Computed values

CoCuGe2Hf2 in P3m1, No. 156
functional: r2SCAN
energy of formation: -0.6 eV per atom

GeIrTa in P-43m, No. 215
functional: r2SCAN
energy of formation: -0.4 eV per atom

Al6As5P in C2, No. 5
functional: LDA
remark: doubtful: it includes the strain energy of another functional's geometry
energy of formation: -0.5 eV per atom

La4Si4TiZr3 in I-42m, No. 121
functional: r2SCAN
energy of formation: -0.6 eV per atom

Cu2HfS2Se in P2_1/m, No. 11
functional: r2SCAN
energy of formation: -1.0 eV per atom

Nb3Ni4Si4Ta in Pm, No. 6
functional: PBEsol
energy of formation: -0.8 eV per atom

Cu4Ge5Si3Sr4 in Cm, No. 8
functional: PBEsol
energy of formation: -0.4 eV per atom

PtSc6Se2 in P-62m, No. 189
functional: PBEsol
energy of formation: -1.0 eV per atom

Cs4IrO2S2 in P-1, No. 2
functional: LDA
remark: doubtful: it includes the strain energy of another functional's geometry
energy of formation: -1.3 eV per atom

Cu4MnSeTe3 in Cm, No. 8
functional: PET-OMat-S (machine-learned potential)
energy of formation: -0.1 eV per atom

Ga2Te5 in Cmc21, sheet, 1 layer
functional: PET-OMat-S+D3(BJ) (machine-learned potential)
energy of formation: -0.1 eV per atom

GaNiO6Sn2 in R3, No. 146
functional: vdW-DF2
energy of formation: -1.5 eV per atom